DFT results

Calculations on Mo3MnB4 (Pmm2, no. 25) with r2SCAN yield a states at the Fermi level of 0.32 per eV per atom.
Calculations on HfFeIrIn (F-43m, no. 216) with r2SCAN yield a states at the Fermi level of 0.43 per eV per atom.
With r2SCAN+U, we obtain for Am2TaVO6 (P2_1/c, no. 14) a states at the Fermi level of 0.76 per eV per atom.
Calculations on Sn5Te6 (C2/m, no. 12) with r2SCAN+rVV10 yield a states at the Fermi level of 0.45 per eV per atom.
Calculations on NbMoCo6 (Pmm2) with r2SCAN yield a states at the Fermi level of 0.56 per eV per atom.
Calculations on Sc5In3 (P6_3/mcm, no. 193) with r2SCAN yield a states at the Fermi level of 1.12 per eV per atom.
Calculations on Hf2MoGa (P4/mmm, no. 123) with r2SCAN yield a states at the Fermi level of 0.52 per eV per atom.
Calculations on La2Cu4InGe3 (P-4m2) with r2SCAN yield a states at the Fermi level of 0.36 per eV per atom.
With r2SCAN, we obtain for Mg5Au4Bi (P4/mmm, no. 123) a states at the Fermi level of 0.31 per eV per atom.
Calculations on Ba8AgN2 (C2/m, no. 12) with r2SCAN+rVV10 yield a states at the Fermi level of 0.62 per eV per atom.
With r2SCAN, we obtain for Mg2Pd3Cu2 (C2/m) a states at the Fermi level of 0.34 per eV per atom.
Calculations on Hf2Zr2Co2In5 (P2/m) with r2SCAN yield a states at the Fermi level of 0.31 per eV per atom.
Calculations on Sc2Mg (Cmcm, no. 63) with r2SCAN yield a states at the Fermi level of 0.88 per eV per atom.
With r2SCAN, we obtain for Ca6Ag2Sn7 (C2/m, no. 12) a states at the Fermi level of 0.27 per eV per atom.
With r2SCAN, we obtain for SrRh2Sb (R-3m, no. 166) a states at the Fermi level of 0.50 per eV per atom.
Calculations on BaSrPd3P3 (Immm, no. 71) with r2SCAN yield a states at the Fermi level of 0.29 per eV per atom.
Calculations on Ti8PdSi2Sb4 (I-42m) with r2SCAN yield a states at the Fermi level of 0.79 per eV per atom.
With r2SCAN, we obtain for TiAs2 (I4/mcm) a states at the Fermi level of 0.21 per eV per atom.
With r2SCAN, we obtain for Zr3Se (P4_2/n, no. 86) a states at the Fermi level of 0.66 per eV per atom.
Calculations on Au2AgGa (P4/mmm) with r2SCAN yield a states at the Fermi level of 0.30 per eV per atom.
With r2SCAN, we obtain for YZr5N6 (C2/m) a states at the Fermi level of 0.31 per eV per atom.
Calculations on Pd4Au5In (P-1) with r2SCAN yield a states at the Fermi level of 0.26 per eV per atom.
With r2SCAN, we obtain for Sc3As2 (Pnma, no. 62) a states at the Fermi level of 0.58 per eV per atom.
Calculations on Mg3Ag4 (I4/mmm, no. 139) with r2SCAN yield a states at the Fermi level of 0.27 per eV per atom.